compound & space group & theory & N_v*K* (electrons, HSE06) & HSE06 conduction-band effective mass in the light-mass direction [mₑ] & HSE06 conduction-band effective mass in the heavy-mass direction [mₑ] & minimum same-k energy spacing from the lowest conduction band to the next near the conduction band minimum in HSE06 [eV] & assured n-type complexity factor calculated with the HSE06 hybrid functional & assured DOS mass m_d* for electrons from HSE06 [mₑ] \\
\hline
BeGaNS & P3m1 & DFT-HSE06 & 1.1 & 0.28 & 1.71 & 1.12 & 1.1 & 0.42 \\